First-principles data

PBE+D3(BJ) gives a 2D sheet of TaMo$_3$SeTe$_7$ an E$_{form}$ of -0.23 eV atom⁻¹.